First-principles data

- (010) surface of Pca2_1 ZrO2, polar axis c, with water at a chemical potential of -1.5 eV from a free molecule's energy at 0 K, lowest termination found: r²SCAN+rVV10 (remark: not checked against measurements) water coverage 7.5 H2O per nm²
- (110) surface of Pca2_1 Hf0.5Zr0.5O2, polar axis c, with water at a chemical potential of -1.5 eV from a free molecule's energy at 0 K, lowest termination found: r²SCAN+rVV10 (remark: not checked against measurements) water coverage 5.4 H2O per nm²
- (111) surface of Pca2_1 HfO2, polar axis c, with water at a chemical potential of -1.5 eV from a free molecule's energy at 0 K, lowest termination found, mean of both sides, with OH⁻ added on the polarization's positive face and H⁺ added on its negative one: r²SCAN+rVV10 (remark: not checked against measurements) water coverage 1.1 H2O per nm²
- (101) surface of anatase (I41/amd) TiO2, with water at a chemical potential of -1.0 eV from a free molecule's energy at 0 K, lowest termination found: r²SCAN+rVV10 (remark: not checked against measurements) water coverage 2.6 H2O per nm²